Simulation summary

When InAlSb2 (space group P3m1) is calculated with HSE06@PBE, the calculated widest gap near the Fermi level is 1.020 eV and the calculated gap between filled and empty levels is 1.020 eV.
When a (100) slab of AgAlCu (space group Imm2, no. 44) (7.6 Å film) is calculated with LDA, the density of states within about 0.2 eV of the Fermi level is 0.251 states/eV per atom.
We ran HSEsol on a (100) slab of Cl2MgNa4Te2 (space group I4/mmm, no. 139) (11.8 Å film) and found that its ionization potential is 4.84 eV.
When CdHgZn2S4 (space group Cm) is calculated with PET-MAD-S 1.6 (machine-learned potential), the formation energy is -0.74 eV/atom.